Within r²SCAN, B11 AgZr is found to have a Debye temperature Θ$_D$ from the average sound velocity of 305.1 K.